{"formula": "Sr2Ti6O13 (strontium titanium oxide)", "sg": "No. 12", "xc": "r2SCAN+U+rVV10", "elongation of the equilibrium crystal shape": 1.02, "Wulff shape flatness": 1.24, "largest {hkl} Wulff area fraction [%]": 21, "area-weighted mean surface energy from the Wulff construction [J m⁻²]": 1.16, "ΔEf (5 nm particle) [eV per atom]": -3.218, "Wulff shape sphericity Ψ": 0.91}
{"formula": "Be1 C1 N2", "sg": "No. 14", "xc": "r²SCAN", "elongation of the equilibrium crystal shape": 1.44, "Wulff shape flatness": 5.73, "largest {hkl} Wulff area fraction [%]": 72, "area-weighted mean surface energy from the Wulff construction [J m⁻²]": 0.54, "ΔEf (5 nm particle) [eV per atom]": -0.532, "Wulff shape sphericity Ψ": 0.49}
{"formula": "Ta8N13 (tantalum nitride)", "sg": "No. 38", "xc": "r²SCAN", "elongation of the equilibrium crystal shape": 1.01, "Wulff shape flatness": 1.2, "largest {hkl} Wulff area fraction [%]": 47, "area-weighted mean surface energy from the Wulff construction [J m⁻²]": 1.28, "ΔEf (5 nm particle) [eV per atom]": -1.100, "Wulff shape sphericity Ψ": 0.88}
{"formula": "Cs2MgS3", "sg": "Pbcm", "xc": "r2SCAN+rVV10", "elongation of the equilibrium crystal shape": 1.86, "Wulff shape flatness": 1.1, "largest {hkl} Wulff area fraction [%]": 31, "area-weighted mean surface energy from the Wulff construction [J m⁻²]": 0.31, "ΔEf (5 nm particle) [eV per atom]": -1.218, "Wulff shape sphericity Ψ": 0.87}
{"formula": "C2 Te1 Zr3", "sg": "No. 166", "xc": "r²SCAN", "elongation of the equilibrium crystal shape": 1, "largest {hkl} Wulff area fraction [%]": 92}
{"formula": "Y3O", "sg": "R-3c", "xc": "r²SCAN", "remark": "with most of the surface rearranged", "elongation of the equilibrium crystal shape": 1.08, "Wulff shape flatness": 1, "area-weighted mean surface energy from the Wulff construction [J m⁻²]": 0.96, "ΔEf (5 nm particle) [eV per atom]": -1.336}
{"formula": "Ca2 Ge1 P4 Sn3", "sg": "No. 166", "xc": "r²SCAN", "elongation of the equilibrium crystal shape": 1, "Wulff shape flatness": 1.57, "largest {hkl} Wulff area fraction [%]": 52, "area-weighted mean surface energy from the Wulff construction [J m⁻²]": 0.31, "ΔEf (5 nm particle) [eV per atom]": -0.314, "Wulff shape sphericity Ψ": 0.83}
{"formula": "Rb3LaIrO6 (rubidium lanthanum iridium oxide)", "sg": "No. 194", "xc": "r²SCAN", "elongation of the equilibrium crystal shape": 2.71, "Wulff shape flatness": 1, "largest {hkl} Wulff area fraction [%]": 75, "area-weighted mean surface energy from the Wulff construction [J m⁻²]": 0.37, "ΔEf (5 nm particle) [eV per atom]": -1.749, "Wulff shape sphericity Ψ": 0.82}
{"formula": "BaO (barium oxide)", "sg": "No. 194", "xc": "r²SCAN", "elongation of the equilibrium crystal shape": 1.22, "Wulff shape flatness": 1, "largest {hkl} Wulff area fraction [%]": 38, "area-weighted mean surface energy from the Wulff construction [J m⁻²]": 0.63, "ΔEf (5 nm particle) [eV per atom]": -2.644, "Wulff shape sphericity Ψ": 0.94}
{"formula": "B2 Br1 Co4 La3 Si2", "sg": "No. 38", "xc": "r²SCAN", "remark": "with most of the surface rearranged", "elongation of the equilibrium crystal shape": 1.03, "Wulff shape flatness": 4.13, "largest {hkl} Wulff area fraction [%]": 65, "area-weighted mean surface energy from the Wulff construction [J m⁻²]": 0.68, "ΔEf (5 nm particle) [eV per atom]": -0.573, "Wulff shape sphericity Ψ": 0.68}
{"formula": "Th3As4 (thorium arsenide)", "sg": "No. 62", "xc": "r2SCAN+rVV10", "elongation of the equilibrium crystal shape": 1.1, "Wulff shape flatness": 1.06, "largest {hkl} Wulff area fraction [%]": 19, "area-weighted mean surface energy from the Wulff construction [J m⁻²]": 1.15, "ΔEf (5 nm particle) [eV per atom]": -1.159, "Wulff shape sphericity Ψ": 0.96}
{"formula": "Br1 C6 S2 Sc6 Ta3", "sg": "No. 194", "xc": "r²SCAN", "elongation of the equilibrium crystal shape": 1, "Wulff shape flatness": 4.28, "largest {hkl} Wulff area fraction [%]": 70, "area-weighted mean surface energy from the Wulff construction [J m⁻²]": 0.76, "ΔEf (5 nm particle) [eV per atom]": -1.107, "Wulff shape sphericity Ψ": 0.64}
{"formula": "SrCrN2 (strontium chromium nitride)", "sg": "No. 14", "xc": "r²SCAN", "elongation of the equilibrium crystal shape": 1.05, "Wulff shape flatness": 1.5, "largest {hkl} Wulff area fraction [%]": 34, "area-weighted mean surface energy from the Wulff construction [J m⁻²]": 0.90, "ΔEf (5 nm particle) [eV per atom]": -0.841, "Wulff shape sphericity Ψ": 0.89}
{"formula": "Hf5ZrN3", "sg": "C2/m", "xc": "r²SCAN", "elongation of the equilibrium crystal shape": 1.04, "Wulff shape flatness": 1.01, "area-weighted mean surface energy from the Wulff construction [J m⁻²]": 2.17, "ΔEf (5 nm particle) [eV per atom]": -1.083, "Wulff shape sphericity Ψ": 0.93}
{"formula": "SrPb2Bi2", "sg": "Cmcm", "xc": "r2SCAN+rVV10", "elongation of the equilibrium crystal shape": 1.01, "Wulff shape flatness": 1.24, "largest {hkl} Wulff area fraction [%]": 26, "area-weighted mean surface energy from the Wulff construction [J m⁻²]": 0.50, "ΔEf (5 nm particle) [eV per atom]": -0.281, "Wulff shape sphericity Ψ": 0.94}
{"formula": "α-Al2O3", "sg": "R-3c", "xc": "r²SCAN", "elongation of the equilibrium crystal shape": 1, "Wulff shape flatness": 1.04, "largest {hkl} Wulff area fraction [%]": 43, "area-weighted mean surface energy from the Wulff construction [J m⁻²]": 1.99, "ΔEf (5 nm particle) [eV per atom]": -3.174, "Wulff shape sphericity Ψ": 0.94, "lab value": "mean surface energy = 1 J/m² (from equilibrium with liquid nickel, sessile drop)"}
{"formula": "ZrTi4N6 (zirconium titanium nitride)", "sg": "No. 63", "xc": "r²SCAN", "elongation of the equilibrium crystal shape": 1.08, "Wulff shape flatness": 1.01, "largest {hkl} Wulff area fraction [%]": 35, "area-weighted mean surface energy from the Wulff construction [J m⁻²]": 1.73, "ΔEf (5 nm particle) [eV per atom]": -1.683}
{"formula": "As4 Mg2 Si1 Sn1", "sg": "No. 82", "xc": "r2SCAN+rVV10", "elongation of the equilibrium crystal shape": 1, "Wulff shape flatness": 1.05, "largest {hkl} Wulff area fraction [%]": 35, "area-weighted mean surface energy from the Wulff construction [J m⁻²]": 0.84, "ΔEf (5 nm particle) [eV per atom]": -0.235, "Wulff shape sphericity Ψ": 0.94}
{"formula": "Ba-La-Pd compound BaLaPd2", "sg": "No. 11", "xc": "r²SCAN", "elongation of the equilibrium crystal shape": 1.12, "Wulff shape flatness": 1.16, "largest {hkl} Wulff area fraction [%]": 32, "area-weighted mean surface energy from the Wulff construction [J m⁻²]": 0.61, "ΔEf (5 nm particle) [eV per atom]": -0.567, "Wulff shape sphericity Ψ": 0.89}
{"formula": "C16 Ga5 Sn1 Ta22 Tl1", "sg": "No. 160", "xc": "r²SCAN", "elongation of the equilibrium crystal shape": 1, "Wulff shape flatness": 15.93, "largest {hkl} Wulff area fraction [%]": 90, "area-weighted mean surface energy from the Wulff construction [J m⁻²]": 0.41, "Wulff shape sphericity Ψ": 0.34}
{"formula": "Bi2(SeO3)2(SeO4)", "sg": "C2/c", "xc": "r²SCAN", "elongation of the equilibrium crystal shape": 1.69, "Wulff shape flatness": 1.11, "largest {hkl} Wulff area fraction [%]": 33, "area-weighted mean surface energy from the Wulff construction [J m⁻²]": 0.32, "ΔEf (5 nm particle) [eV per atom]": -0.971, "Wulff shape sphericity Ψ": 0.88}
{"formula": "W17InAs2", "sg": "I4mm", "xc": "r²SCAN", "elongation of the equilibrium crystal shape": 1, "Wulff shape flatness": 11.93, "largest {hkl} Wulff area fraction [%]": 86, "area-weighted mean surface energy from the Wulff construction [J m⁻²]": 0.56, "Wulff shape sphericity Ψ": 0.40}
{"formula": "O40 Ru12 Sr7", "sg": "No. 12", "xc": "r²SCAN", "remark": "with most of the surface rearranged", "elongation of the equilibrium crystal shape": 1.01, "largest {hkl} Wulff area fraction [%]": 64}
{"formula": "N10 Pb2 S3 Sc14", "sg": "No. 187", "xc": "r²SCAN", "elongation of the equilibrium crystal shape": 1, "largest {hkl} Wulff area fraction [%]": 97}
{"formula": "Ag13Te", "sg": "P-1", "xc": "r2SCAN+rVV10", "elongation of the equilibrium crystal shape": 1.01, "Wulff shape flatness": 2.84, "largest {hkl} Wulff area fraction [%]": 61, "area-weighted mean surface energy from the Wulff construction [J m⁻²]": 0.63, "ΔEf (5 nm particle) [eV per atom]": 0.120, "Wulff shape sphericity Ψ": 0.74}
{"formula": "Ge1 Te3", "sg": "No. 25", "xc": "r2SCAN+rVV10", "elongation of the equilibrium crystal shape": 1.15, "Wulff shape flatness": 1.08, "largest {hkl} Wulff area fraction [%]": 26, "area-weighted mean surface energy from the Wulff construction [J m⁻²]": 0.30, "ΔEf (5 nm particle) [eV per atom]": 0.129, "Wulff shape sphericity Ψ": 0.95}
{"formula": "Fe5GaGe2 (iron gallium germanide)", "sg": "No. 139", "xc": "r²SCAN", "elongation of the equilibrium crystal shape": 1.08, "Wulff shape flatness": 1, "area-weighted mean surface energy from the Wulff construction [J m⁻²]": 1.25, "ΔEf (5 nm particle) [eV per atom]": 0.148, "Wulff shape sphericity Ψ": 0.90}
{"formula": "L21 TbCu2In", "xc": "r²SCAN", "elongation of the equilibrium crystal shape": 1, "Wulff shape flatness": 1, "area-weighted mean surface energy from the Wulff construction [J m⁻²]": 1.37, "ΔEf (5 nm particle) [eV per atom]": -0.197, "Wulff shape sphericity Ψ": 0.98, "{100} Wulff area fraction [%]": 18}
{"formula": "Ge1 Sb4 Te4", "sg": "No. 164", "xc": "r2SCAN+D4", "elongation of the equilibrium crystal shape": 1, "Wulff shape flatness": 2.54, "largest {hkl} Wulff area fraction [%]": 50, "area-weighted mean surface energy from the Wulff construction [J m⁻²]": 0.29, "ΔEf (5 nm particle) [eV per atom]": 0.018, "Wulff shape sphericity Ψ": 0.79}
{"formula": "CsTi3O6", "sg": "Cmcm", "xc": "r²SCAN", "elongation of the equilibrium crystal shape": 1.01, "Wulff shape flatness": 1.89, "largest {hkl} Wulff area fraction [%]": 49, "area-weighted mean surface energy from the Wulff construction [J m⁻²]": 0.48, "ΔEf (5 nm particle) [eV per atom]": -3.022, "Wulff shape sphericity Ψ": 0.82}
{"formula": "Fe-Co-Ga compound FeCo3Ga2", "sg": "No. 123", "xc": "r²SCAN", "elongation of the equilibrium crystal shape": 1.05, "Wulff shape flatness": 1, "area-weighted mean surface energy from the Wulff construction [J m⁻²]": 1.97, "ΔEf (5 nm particle) [eV per atom]": -0.019, "Wulff shape sphericity Ψ": 0.93}
{"formula": "Ca2PbF6", "sg": "I4/mmm", "xc": "r2SCAN+rVV10", "elongation of the equilibrium crystal shape": 1, "Wulff shape flatness": 1.16, "largest {hkl} Wulff area fraction [%]": 89, "area-weighted mean surface energy from the Wulff construction [J m⁻²]": 0.48, "ΔEf (5 nm particle) [eV per atom]": -3.641, "Wulff shape sphericity Ψ": 0.88}